Simulation summary

Crystal & Space group & Functional & Remark & Energy of mixing from Mg2Zn4Se5Te and Mg2Zn4S5Te in the Cm structure [meV/atom] \\
\hline
Mg$_2$Zn$_4$SeS$_4$Te & Cm & DFT-LDA & doubtful: it includes the strain energy of another functional's geometry & -5.764 \\